Calculated properties

Formula; Space group; Case; Method; Remark; Result
orthorhombic CsOH·2H2O; No. 29; calcium-for-cesium substitution (Ca_Cs), Wyck. 4a, frac. coords. 0.15 0.4 0.39, most defect-favoring growth limit; r2SCAN with HSE06 band edges; further charges may be stable; formation energy (EF = Eg/2) 1.43 eV
monoclinic Sr6Y2Ga4O15; No. 5; self-trapped electron; r²SCAN; -; "trapping energy E_trap 0.46 eV; depth of the level below the bottom of the conduction band 2.92 eV; distortion energy E_dist 2.46 eV"